Computed values

trigonal In4 S1 Se1 Te2 (P3m1), +1.5% biaxial (0001) strain at constant perpendicular cell length / PBE+D3(BJ) / strain energy per atom: 2.481 meV/atom / average in-plane stress (tensile positive): 1.074 GPa
monoclinic Ga1 In1 S3 (C2/m), (001) in-plane biaxial strain of +1% / PET-OMAD-S (machine-learned potential) / strain energy per atom: 1.685 meV/atom / average in-plane stress (tensile positive): 1.228 GPa
nitratine (NaNO3), (0001) in-plane biaxial strain of -1.2% / DFT (PBEsol) / strain energy per atom: 0.944 meV/atom / average in-plane stress (tensile positive): -0.787 GPa
Nb1 S4 W1, sheet, +2% in-plane biaxial strain / PET-MAD-S 1.6 (machine-learned potential) / strain energy per atom: 10.87 meV/atom / average in-plane stress (tensile positive): 2.717 N/m
monoclinic Ni1 Pd2 Pt1 Si4 (Pm), +3% biaxial (001) strain at constant perpendicular cell length / PET-OMat-S (machine-learned potential) / strain energy per atom: 25.28 meV/atom / average in-plane stress (tensile positive): 8.819 GPa
trigonal Hg1 Se2 Zn1 (P3m1), (10-10) in-plane biaxial strain of +1.6% / DFT (PBE) / strain energy per atom: 2.997 meV/atom / average in-plane stress (tensile positive): 1.238 GPa
wurtzite GaAs (P63mc), uniaxial strain ε = -0.75% along [0001] / GFN1-xTB (tight binding) / strain energy per atom: 0.425 meV/atom / uniaxial stress σ (positive in tension): -0.797 GPa
trigonal Cd4 Se1 Te3 (P3m1), (0001) in-plane biaxial strain of -1% / bond-order (force field) / strain energy per atom: 1.570 meV/atom / average in-plane stress (tensile positive): -0.772 GPa
CuPt-ordered InGaP2 (R3m), +2% biaxial strain in the (0001) plane, other dimensions held / PET-OMAD-S (machine-learned potential) / strain energy per atom: 9.174 meV/atom / average in-plane stress (tensile positive): 3.087 GPa
tetragonal Cd1 Te3 Zn2 (I-4m2), [001]–[110] shear strain: +4.5% / DFT (PBEsol) / strain energy per atom: 5.009 meV/atom / shear stress: 1.182 GPa
monoclinic Ge3 Ni2 Pd2 Si1 (Pm), (001) in-plane biaxial strain of +2% / MACE-MPA-0 (machine-learned potential) / strain energy per atom: 5.984 meV/atom / average in-plane stress (tensile positive): 3.181 GPa
tetragonal Al1 Cu1 Ni1 Ru1 (P4mm), uniaxial strain ε = +2% along [001] / SevenNet-0 (machine-learned potential) (remark: doubtful: it relaxed to a cell whose proportions differ from the given one's by over 8%) / strain energy per atom: 0.829 meV/atom / uniaxial stress σ (positive in tension): 1.039 GPa
tetragonal Cd2 Hg1 S3 (I-4m2), (001) in-plane biaxial strain of +2% / PET-OMat-S+D3(BJ) (machine-learned potential) / strain energy per atom: 2.526 meV/atom / average in-plane stress (tensile positive): 0.766 GPa
tetragonal Cl4 Pd1 Rb2 (P4/mmm), (001) in-plane biaxial strain of +1.6% / PET-MAD-S 1.6 (machine-learned potential) / strain energy per atom: 1.324 meV/atom / average in-plane stress (tensile positive): 0.383 GPa
rhombohedral Bi (R-3m), (0001) in-plane biaxial strain of -0.5% / PET-OMat-S (machine-learned potential) / strain energy per atom: 0.354 meV/atom / average in-plane stress (tensile positive): -0.309 GPa
trigonal Au1 Ni2 Pt1 Si2 (P3m1), (0001) in-plane biaxial strain of -0.5% / PET-OMAD-S (machine-learned potential) / strain energy per atom: 0.508 meV/atom / average in-plane stress (tensile positive): -1.200 GPa